Calculated properties

We ran PBE with saddles on Al with 1% Y, 200 nm grains and Σ5(310) boundaries and found that its segregation energy is -1.39 eV.